LiCdN (lithium cadmium nitride) (space group P2_1/c)
functional: DFT (PBEsol)
bulk elastic modulus: 71 GPa